Computed values

When the V3Ga2(100) surface (P4/mbm) (slab thickness = 9.8 Å) is calculated with r2SCAN+SOC (remark: doubtful: it includes the strain energy of another functional's geometry), the γ_surf is 2.58 J/m^2.
When the LiSb3O4Cl2(110) surface (Amm2) (slab thickness = 7.5 Å) is calculated with hybrid DFT (HSE06), the valence band maximum below the vacuum level is 6.74 eV.
We ran HSE06+D3(BJ) on a neutral missing W atom (site 2 of 2) in VW2TaS8 (P3m1) (simulation box of 36 atoms) (remark: doubtful) and found that its M_tot per cell is 5.712 Bohr magnetons.
We ran hybrid DFT (HSE06) on La3Co3Ni3As5P (Cmme) (close pair) and found that its electronic density of states near the Fermi level (within about 0.4 eV) is 0.354 states/eV per atom.
When the TaMoNiAl(110) surface (F-43m) (slab thickness = 4.3 Å) is calculated with HISS, the electronic density of states near the Fermi level (within about 0.2 eV) is 0.433 states/eV per atom.
We ran DFT (LDA) on MnFeNi6 (P4/mmm) (remark: doubtful: it includes the strain energy of another functional's geometry) and found that its formation energy is -0.05 eV/atom.
We ran DFT (r2SCAN) on TiTaNb2C3 (R3m) and found that its electronic density of states near the Fermi level (within about 0.2 eV) is 0.467 states/eV per atom.
We ran r2SCAN+SOC on the TiTaSn(001) surface (I4/mmm) (slab thickness = 21.9 Å) and found that its workfunction is 4.08 eV.
When Te-site P (next to 5 La and 1 Te) in La3NTe3 (C2/m) (5.56% P-doped) is calculated with hybrid DFT (HSE06), the cell parameter a is 8.704 Å, the b is 13.11 Å, the c is 7.880 Å, the average of the 6 shortest interatomic distances from the doping site is 3.096 Å and the change in average atomic volume is -1.190 %.
When the CsRbO(11-20) surface (R3m) (slab thickness = 8.2 Å) is calculated with DFT (PBEsol), the γ_surf is 0.22 J/m^2.
We ran AM05 on Y2CuGa (P4/mmm) and found that its electronic density of states near the Fermi level (within about 0.4 eV) is 0.735 states/eV per atom.
When the MgNiP(100) surface (P4/nmm) (slab thickness = 5.6 Å) is calculated with hybrid DFT (HSE06), the electronic density of states near the Fermi level (within about 0.2 eV) is 0.330 states/eV per atom.
When a neutral Ca-on-Co antisite defect in Ca2CoTeO6 (P2_1/c) (simulation box of 40 atoms) is calculated with PBEsol+DMFT, the maximum dynamically screened moment of a d shell in the paramagnetic state is 2.861 Bohr magnetons and the highest instantaneous on-site magnetic moment of the d electrons is 2.887 Bohr magnetons.
We ran SevenNet-l3i5 (machine-learned potential) on Y4NiPd3As4 (Pm) and found that its formation energy is -1.16 eV/atom.
When the neutral H interstitial in BaCuSi (P4/nmm) (vs. pure elements, 24 atoms/cell) is calculated with MACE-MPA-0 (machine-learned potential), the defect formation enthalpy ΔH_f is -0.49 eV.
When a neutral missing W atom (site 2 of 2) in W2Ir5Pt (Amm2) (simulation box of 32 atoms) is calculated with DFT (LDA), the electronic density of states near the Fermi level (within about 0.4 eV) is 0.593 states/eV per atom.